DFT results

With MACE-MPA-0 (machine-learned potential), we obtain for tetragonal Pt₆ZnSi [No. 123] (remark: without LO-TO splitting) a maximum zone-center phonon frequency (no LO-TO splitting) of 187 cm⁻¹. With DFT (PBE), we obtain for trigonal LaYS₃ (lanthanum yttrium sulfide) [No. 156] a minimum optical phonon frequency ω_min at the Γ point (imaginary modes negative) of 78.46 cm⁻¹.